First-principles data

formula & symmetry & case & theory & volume [Å^3/atom] \\
\hline
NbWMoSi6 & Fmm2 & -1.2% biaxial strain in the (001) plane & PBEsol & 13.4 \\
Al6AsSb5 & Cm & - & MACE-MPA-0 (machine-learned potential) & 28.7 \\